Computed values

YbNiAl intermetallic (space group P-62m, #189) by r²SCAN -> avg. Bader charge (Yb) 1.27 e, avg. Bader charge (Ni) -1.93 e, avg. Bader charge (Al) 0.66 e